First-principles data

Crystal & Symmetry & Case & Theory & Remark & Result \\
\hline
the gas-phase protolysis SiH2Cl2 + H2 → SiH3Cl + HCl & - & - & transition-state theory with Eckart tunneling on ωB97M-V//ωB97X-D3(BJ) & this method missed its lab check on rates & log10 of the high-pressure-limit rate constant (cm³ molecule⁻¹ s⁻¹) at 100 °C -42.6; log10 of the high-pressure-limit rate constant (cm³ molecule⁻¹ s⁻¹) at 200 °C -36.1; log10 of the high-pressure-limit rate constant (cm³ molecule⁻¹ s⁻¹) at 300 °C -31.8; log10 of the high-pressure-limit rate constant (cm³ molecule⁻¹ s⁻¹) at 400 °C -28.8 \\
YAG (YAG) & Ia$\bar{3}$d & Ir substitutional on Y & r2SCAN with HSE06 band edges & - & ZPL energy for electron capture by the +1 charge state 3.41 eV; d$_{FC}$ (electron capture, initial charge state +1) 1.43 eV; avg. phonon energy (e⁻ capture at q = +1) 68 meV; classical electron capture barrier ΔE$_{b}$ (initial charge +1) 0.68 eV; free-to-bound emission linewidth at 300 K (electron capture in charge state +1) 0.79 eV \\
acid hydrolysis of the Ge–O bond in the SiGe cluster model GeH(SiH$_{3}$)$_{2}$-OH by aqueous H$_{3}$O⁺ & - & microsolvated by 3 extra waters, 1 mol/L etchant, associative route & ωB97M-V/C-PCM//B3LYP-D4 & this method missed its lab check & free energy of the pre-reaction complex with respect to the isolated reactants at 25 °C 18.4 kJ mol⁻¹; ΔG(separated reactants → intermediate adduct) at 25 °C 16.6 kJ mol⁻¹; G(TS2) − G(separated reactants) for Ge–O bond breaking with H transfer at 25 °C 19.1 kJ mol⁻¹; ΔG of the product complex vs. separated reactants (25 °C) 20.3 kJ mol⁻¹ \\
initially bare InP(110), after adsorbing 24.5 O per nm² & - & removal of one surface atom as In(g), 1.47 nm² cell & RPBE//r2SCAN+rVV10 & not checked against measurements; a rebuilt layer, which a real surface needn't reach; an upper bound & removal energy of the most easily removed site found, with surface species providing any ligands 4.20 eV \\